| crystal | method | remark | result | observed |
|---|---|---|---|---|
| Au(100)/ZnAl2Se4(001) stack, lattice match 2 | r2SCAN+rVV10 | - | shortest distance across the interface 2.52 Å; interfacial dipole -0.426 eV | - |
| FeCo(110)/ThO2(110) stack | r2SCAN+rVV10 | - | shortest distance across the interface 2.09 Å; interfacial dipole 3.14 eV | - |
| interface between Re and GaAs(110) | r2SCAN with HSE06 band edges | this method failed a lab check: a barrier's change between two contacts on one III–V crystal; this method failed a lab check: a barrier's change between two nitrides or other such compounds on Si or Ge | Ec − EF at the interface 0.387 eV; EF − Ev at the interface 0.838 eV | Re on GaAs: Schottky barrier for electrons 0.87 eV (film, 1e+16 carriers per cm³, MOCVD-grown GaAs, metal deposited in UHV, I-V) |
| Cu(111) on Al2O3(01−12) (corundum structure) | r2SCAN+rVV10 | this method failed a lab check: a work of adhesion's change between two substrates | W_sep 1.15 J/m2; work of adhesion (limited to the metal's work of cohesion) 1.15 J/m2; Young's contact angle 112 deg | Cu on Al2O3 (α): work of adhesion 0.475 J/m² (solid metal, hydrogen atmosphere, high temperature, contact angle) |